r²SCAN+rVV10 predicts that TlZrTe₂ (P3m1, No. 156) has a magnetic moment of 0.0 μB per atom. r²SCAN+rVV10 gives BaCdO₂ (Pnma, No. 62) a formation energy of -2.1 eV per atom. In experiments on TlSbTe2 (R-3m), the density is 7.26 g/cm³. r²SCAN+rVV10 gives TlSbTe2 (R-3m) a density of 7.25 g/cm³, an energy above competing phases of -24 meV/atom and a cohesive energy of 2.78 eV/atom. PBE gives the H₃CO–Si(μ-NH)Si–F surface dimer (strain ε = +1.5%) a strain and crowding energy of -0.04 eV per dimer. HSE (25% exact exchange in Si, 33% in Ge) defect energies with mass action predicts that Si, doped with 10^17.2 cm⁻³ Ga, grown at 850 °C (remark: an upper limit) has a log10 of the compensating charge per cm³ of 12. RPBE predicts that the (001) facet of BaCuGe (Pnma, No. 62) has an adsorption energy of N by RPBE of 0.17 eV. r²SCAN predicts that 10^18.4 cm⁻³ Mg-doped InP from growth at 450 °C and anion share 0.7 has a log10 of the holes per cm³ of 18.18, a log10 of the compensating charge per cm³ of 17.36 and a supersaturation of 0.0758 eV. r²SCAN+rVV10 gives LiCoAs (P4/nmm, No. 129) a volume of 14 Å³ per atom. HSE06+D3 gives Nb₂TeSe₂O₁₂ (C2, No. 5) a calculated least direct gap of 4.50 eV and a density of 4.65 g/cm³. r²SCAN+rVV10 predicts that La₂C₂Cl (C2/m, No. 12) has a formation energy of -1.1 eV per atom. r²SCAN+rVV10 gives LuInSe₂ (R3̄m, No. 166) a volume of 27 Å³ per atom. PBE segregation energy in McLean's isotherm predicts that polycrystalline Cu containing 0.05% Nb (grain size 200 nm, Σ5(100) twist boundaries) has a solute left in the grains of 0.015 at%. PBE predicts that the Si–O–Si(NH) dimer capped with chlorine on the left and fluorine on the right, at a strain of −1% has a strain and crowding energy of 0.85 eV per dimer and an ionisation energy of 5.72 eV. PBE gives SrRh₂Ge₂ (I4/mmm, No. 139) a density of 7.49 g/cm³, an energy above competing phases of -258 meV/atom, a cohesive energy of 4.89 eV/atom and a states at Fermi level of 0.30 per eV per atom. r²SCAN+rVV10 predicts that the (110) surface of Li3Pd8Pb5 (Pm-3m) has a surface energy of 0.8 J/m². r2SCAN gives La2Ru2Al (P4/mbm) a density of 7.75 g/cm³, an energy above competing phases of 174 meV/atom, a cohesive energy of 5.11 eV/atom and a states at Fermi level of 0.50 per eV per atom.